DFT results

crystal & symmetry & case & lab value & method & remark & result \\
\hline
HfTiN2 & P4/mmm & - & - & DFT-LDA & - & density of states N(E) averaged over approximately E$_{F}$ ± 0.4 eV 0.360 states/eV per atom \\
Fe3RhCo2 & Pmma & +0.8% uniaxial strain along [001] & - & DFT (PBE) & - & density of states N(E) averaged over approximately E$_{F}$ ± 0.4 eV 0.824 states/eV per atom; DOS spin polarization near E$_{F}$ -57.69 %; max. atomic spin moment m$_{s}$ 2.965 μB; E(ε) − E(0) 0.241 meV per atom; σ (uniaxial, tension positive) 0.888 GPa \\
WMo$_{3}$Se$_{2}$Te$_{6}$ & #44 & shear strain of +0.75% between the [001] and [100] directions & - & DFT (PBE) & doubtful & directionally averaged hole effective mass (harmonic mean) 0.735 m_0 \\
W$_{4}$Se$_{3}$Te$_{5}$ & #6 & - & - & rev-vdW-DF2 & - & density of states N(E) averaged over approximately E$_{F}$ ± 0.4 eV 0.264 states/eV per atom \\
GeSc$_{2}$Se$_{2}$Te$_{2}$ & #44 & - & - & B3LYP & - & calculated electronic band gap 1.52 eV \\
YAl$_{2}$BN$_{4}$ & #6 & keeping the ScAl$_{2}$BN$_{4}$ lattice & - & DFT (PBE) & - & CBM effective mass 0.65 m_0 \\
TaIrAl$_{2}$ & #119 & - & - & DFT (PBEsol) & - & density of states at the Fermi level 0.570 states/eV per atom; mean Fermi speed 3.470 10⁵ m/s \\
In5Ga3Se5S3 & Pm & +1% biaxial strain in the (001) plane & - & PBE+D3 & - & E(ε) − E(0) 1.429 meV per atom; direction-averaged in-plane stress σ$_{ip}$ (positive for tension) 0.820 GPa \\
RuCoAl2 & I4/mmm & - & - & SCAN & - & V/N 12.2 Å³/atom \\
Mg4VN4 & P-43m & spins alternating (001) planes & - & DFT (PBEsol) & - & lattice parameter a 4.776 Å; theoretical density 3.112 g cm⁻³; mean nearest-neighbour (NN) spacing 2.043 Å \\
CsRbF2 & P4/mmm & - & - & DFT (PBEsol) & - & CBM effective mass 0.44 m_0 \\
Li$_{2}$NbBiO$_{6}$ & #148 & +2.25% equibiaxial strain in (0001), other strain components zero & - & DFT (PBEsol) & - & directionally averaged hole effective mass (harmonic mean) 2.273 m_0 \\
anatase hafnium oxide & - & +0.5% (001) biaxial strain & unstrained HfO2 (phase not stated): smallest direct gap = 5.9 eV & HSE06@PBE & - & calculated lowest direct band-gap energy E$_{dir}$ 6.514 eV \\
scandium chromite & #99 & pressure: 3 GPa & - & DFT (PBEsol) & - & lattice parameter a 3.679 Å; c-axis length 4.000 Å; theoretical density 4.446 g cm⁻³; mean nearest-neighbour (NN) spacing 1.926 Å; mean bond length between the Cr site and its 6 nearest neighbours 1.913 Å \\
layered LiTiO$_{2}$ & - & +0.8% axial strain in the [1$\bar{1}$00] direction & unstrained LiTiO2 (Fm-3m): density = 3.8 g/cm³ (powder, cubic, disordered Li and Ti) & DFT (PBEsol) & - & lattice parameter a 2.893 Å; c-axis length 14.80 Å; theoretical density 4.051 g cm⁻³; mean nearest-neighbour (NN) spacing 2.055 Å; shortest O–neighbor distance in the first coordination shell 2.041 Å; longest O–X distance (X = first-shell neighbor) 2.117 Å \\
TaVSn$_{2}$S$_{6}$TeSe & #156 & +0.8% (0001) biaxial strain & - & DFT (r2SCAN) & doubtful: it includes the strain energy of another functional's geometry & E(ε) − E(0) 5.325 meV per atom \\